When a (0 0 1)-oriented surface of Ta6Mo in I4/mmm (11.5 Å film) is calculated with optPBE-vdW, the electron work function is 4.08 eV.